## LuHgPb (space group P6_3/mmc, hexagonal)
OFR2 results
theoretical E_gap: 0.00 eV